Calculated properties

compound & symmetry & system & functional & remark & result \\
\hline
diffusion of the Si self-interstitial along the (112)[1-10] symmetric tilt grain boundary in C11b MoSi2 & - & - & DFT (r2SCAN) & not checked against measurements & activation energy for migration along [1-10] 1.35 eV; activation energy for migration along [11-1] 1.01 eV; migration barrier along the easiest direction, referenced to bulk 0.59 eV; migration barrier in the easiest direction minus the bulk's, plus the segregation energy -3.92 eV \\
the Nb adatom on Al-terminated D022 Al3Nb(101) & - & ideal cut, lowest-energy termination & DFT-PBEsol & the same calculation in r2SCAN missed its lab check on pure metals' adatoms; its lowest form is Nb on Al's site plus Al adatom; this ideal face wouldn't be stable in equilibrium & E$_{m}$ (∥ [010]) 1.68 eV; effective diffusion barrier along [010], formation energy plus migration barrier, stoichiometric crystal at 300 °C 2.58 eV; barrier height for diffusion in the [010] direction (lowest metastable state on the path taken as zero) 0.87 eV; E$_{TS}$ − E(unreconstructed defect) for migration along [010] 0.72 eV \\
nickel monosilicide (NiSi) & #62 & W interstitial migration, c > a > b & DFT (r2SCAN) & not checked against measurements & E$_{m}$ along [010] 3.10 eV; in-plane migration barrier, (001) plane 3.19 eV; upper bound on the migration barrier for three-dimensional diffusion 3.51 eV; E$_{sol}$ of W at the highest saddle point (μ_W = E$_{bulk}$) 5.77 eV; energy cost of the true interstitial over the most stable form, where it replaces a host atom on its site 2.30 eV; activation energy for migration as a true interstitial, with no stop on a host atom's site 1.15 eV \\
titanium monocarbide (TiC) & #225 & Mn interstitial migration & PBEsol on r²SCAN geometries & not checked against measurements & migration energy for three-dimensional diffusion 0.31 eV; E$_{sol}$ of Mn at the highest saddle point (μ_Mn = E$_{bulk}$) 6.63 eV \\
wurtzite beryllia & - & vacancy-assisted diffusion of substitutional C on O sites, path: the lowest for long-range travel within one plane, charge 0 & DFT-PBEsol & not checked against measurements & activation energy for migration 2.90 eV \\
fcc iridium & #225 & vacancy-assisted diffusion of substitutional Mg on Ir sites, path: the lowest for long-range travel & DFT-PBEsol & - & activation energy for migration 2.80 eV \\
magnesia (MgO) & #225 & Ag interstitial migration, path: the lowest for long-range travel, charge +1 & hybrid DFT (HSE06) & not checked against measurements & activation energy for migration 0.11 eV \\
diffusion of the Ni self-interstitial along the Σ5 (210)[001] symmetric tilt grain boundary in fluorite NiSi2 & - & - & RPBE & not checked against measurements; a path might leave an antisite behind & activation energy for migration along [001] 1.67 eV; activation energy for migration along [1-20] 1.67 eV; migration barrier along the easiest direction, referenced to bulk 0.27 eV; migration barrier in the easiest direction minus the bulk's, plus the segregation energy -2.03 eV \\
bixbyite yttria & - & B interstitial migration, path: the lowest for long-range travel, charge +3 & DFT (r2SCAN) & not checked against measurements & activation energy for migration 2.26 eV \\
titanium disilicide (TiSi$_{2}$) & #70 & Sn diffusion via vacancies, substitutional on the Si site, paired with V_Si, lattice parameters a < b < c & PBEsol on r²SCAN geometries & not checked against measurements; activation energies built on it missed their lab check & in-plane migration barrier, (001) plane 0.96 eV; upper bound on the migration barrier for three-dimensional diffusion 1.00 eV; E$_{saddle}$,max (solute hops) − E$_{min}$ (solute–vacancy pair) 0.80 eV \\
ordered Hf$_{0.5}$Zr$_{0.5}$O$_{2}$ & #7 & Mn interstitial migration, an ordered alloy, path: the lowest for long-range travel along one line, charge 0 & DFT (r2SCAN) & a change of spin could lower the barrier; not checked against measurements & activation energy for migration 2.35 eV \\
homoepitaxial Cu adatom on fcc Cu(110) & - & bulk-terminated surface & DFT (r2SCAN) & this method missed its lab check & E$_{m}$ (∥ [-110]) 0.30 eV; activation energy Q for diffusion in the [-110] direction, including formation and migration 0.70 eV; migration barrier perpendicular to [-110] 0.35 eV; activation energy for diffusion perpendicular to [-110] (sum of formation and migration energies) 0.75 eV \\